Computed values

Crystal; Symmetry; System; Method; Result
Mg2TeS; Pm; -; r2SCAN; static dielectric constant ε_0 7.2
TiNb; Fd-3m, #227; -; MS0; V/N 17.4 Å^3/atom
CuZrP2; P4/nmm, #129; -; PBEsol; "elastic modulus C44 64.52 GPa; VRH Poisson's ratio 0.294; isotropic aggregate V_P 6.324 km/s; v_t (polycrystal) 3.414 km/s; θ_D from the mean sound velocity 463.9 K"
GaAlPSb; P3m1; -; r2SCAN; enthalpy of formation -0.38 eV per atom
Sn6Si3Ge; R3m; -; r2SCAN; V/N 29.1 Å^3/atom
RuNiAgAl2; I4mm; +0.75% biaxial strain in the (001) plane; PBEsol; "product of resistivity and electron mean free path along the c direction 15.59 10⁻¹⁶ Ω m²; strain energy 1.151 meV per atom; mean in-plane stress (negative in compression) 1.770 GPa"
RbBeSb; P-6m2, #187; -; LDA (VWN); CBM effective mass 0.24 m_0
ordered CsPbBr1.5Cl1.5; Cm, #8; -; PBEsol; enthalpy of formation -1.49 eV per atom